DFT results

HSE06 run on La4Ag3Zn (P4/mmm, No. 123), under 8 GPa pressure (remark: without LO-TO splitting) finished: maximum zone-center phonon frequency (no LO-TO splitting) = 145 1/cm
GGA-PBEsol run on AlGa2NAs2 (Imm2, No. 44), ε = +2.25% along [100], all other strain components zero finished: lowest q = 0 optical phonon frequency ν_opt (minus sign if imaginary) = 66.92 1/cm
PET-MAD-S 1.6 (machine-learned potential) run on anatase titania, -1% (100) biaxial strain finished: strain-induced change in total energy = 2.176 meV per atom, half-trace of the in-plane stress tensor (compression negative) = -3.112 GPa
GGA-PBEsol run on Fe5SiAs (P4/mmm, No. 123), -1% (001) biaxial strain (remark: without LO-TO splitting) finished: maximum zone-center phonon frequency (no LO-TO splitting) = 340 1/cm